GaSb/AlGa3Sb4 heterostructure with a cation-first interface and +0.9% strain in AlGa3Sb4 by LDA (remark: positive if it keeps its carrier in the second material) => valence-band offset ΔEv -0.113 eV, conduction band offset (CBO) -0.225 eV
Na3CuF4 (space group P-3m1) by r2SCAN => computed direct band gap 3.20 eV
Si: the Si(001) surface with 1 Cl, 1 Ge and 3 H added, structure 4adf0e by PBEsol => net change in energy since the start -3.60 eV
RbCaAs (space group P4/nmm) by r2SCAN+rVV10 => density ρ 3.23 g/cm^3, energy above the lowest-energy combination of other phases -90 meV/atom, crystal binding energy relative to isolated atoms 3.08 eV per atom
Be3BN3 (space group P6_3) by r2SCAN+rVV10 => volume 7 Å³ per atom
Ba-Pa-Os-Ir compound Ba2Pa6OsIr (space group Fm-3m), (111) slab, another cut by r2SCAN (remark: perhaps lowered by a distortion) => specific surface energy 0.9 J m⁻²
CuGaSe2, doped with 10^18.5 cm⁻³ Li, grown at 350 °C with anion share 1 and copper share 0.6 and 10^−2 bar of hydrogen, annealed at 350 °C by r2SCAN => EA − EV 0.0408 eV, log10 of the compensating charge concentration in cm⁻³ 17.74
Ta2SiO7 (space group C2) by HSE06 => computed energy band gap 4.6 eV